DFT results

rutile GeO₂, Zn_Ge center, charge -1, spin 1/2, about D2h symmetry, nucleus: Ge with 6 O at 1.84 to 1.93 Å, 2.87 Å from the atom with the most spin, mean of 2 alike; HSE06; nuclear quadrupole coupling constant C_Q of ⁷³Ge: -24.0 MHz; η: 0.51; local spin population from Voronoi analysis: -0.003 electrons; l = 0 projected spin population in the atom's PAW sphere: -0.004 electrons; p contribution to the site's PAW-sphere spin magnetisation: -0.002 electrons
monoclinic ZrO₂ (P2₁/c, monoclinic), Ta_Zr-Ge_Zr pair, charge 0, spin 1/2, about C1 symmetry, nucleus: Ge with 3 O at 1.84 to 1.86 Å, part of the defect and with the most spin; HSE06 (remark: this charge is never the stable one); nuclear quadrupole coupling constant C_Q of ⁷³Ge: 31.0 MHz; η: 0.48; local spin population from Voronoi analysis: 0.488 electrons; l = 0 projected spin population in the atom's PAW sphere: 0.296 electrons; p contribution to the site's PAW-sphere spin magnetisation: 0.142 electrons; d contribution to the site's PAW-sphere spin magnetisation: -0.001 electrons
AlN, Li_Al-Ge_Al pair, charge 0, spin 1/2, about Cs symmetry, nucleus: Ge with 4 N at 1.82 to 1.89 Å, part of the defect, 4.93 Å from the atom with the most spin; r²SCAN on HSE06 geometries; nuclear quadrupole coupling constant C_Q of ⁷³Ge: 21.0 MHz; local spin population from Voronoi analysis: 0.001 electrons